Computed values

fluorinated monoclinic HfO2(001), with 7.6 bridging F per nm², surface Hf atom (bonded to 4 O and 2 F, and to O of the adsorbate; 1.0 Å below the adsorbate-free surface's top heavy atom) beside reacted hexafluoroacetylacetone (enol) (split into C5HF6O2 (on Hf) and H (on O)), coverage 0.95 per nm² / PBEsol ΔSCF on r²SCAN+rVV10 geometries (remark: its lab check passed, but had no case like this; one of several forms of this termination; the surface is metastable, as it has a lower form; its calibration, in a metal, may not carry over; other products may be lower; less sure for a transition metal in a compound) / Hf 4f7/2 binding energy (referenced to the vacuum level of the adsorbate-free surface, calibrated to one measured line) 22.24 eV